We ran RPBE on BaCaF2Cl2 (R-3m) and found that its computed electronic band gap is 3.31 eV.